First-principles data

Formula & Space group & Method & Formation enthalpy [eV atom⁻¹] \\
\hline
tetragonal NaTe2Tl & P-4m2 & PET-MAD-S 1.6 (machine-learned potential) & -0.51 \\